At the r²SCAN with spin–orbit coupling level, C5H6Br2N2 (Cmce) shows a r²SCAN energy gap with spin-orbit interaction of 3.00 eV.